DFT-PBEsol gives ytterbium-site strontium (Sr_Yb) in zircon-type ytterbium orthovanadate (substitution level 1/6) an a-axis length of 7.077 Å, a unit cell dimension c of 6.221 Å, an average distance from the impurity site to the 8 nearest atoms of 2.458 Å and a volumetric strain based on volume per atom of 3.200 %.